[PBE] Zr2NiP (P21/m): mean density of states in a window of roughly ±0.2 eV centred on EF = 0.745 states/eV per atom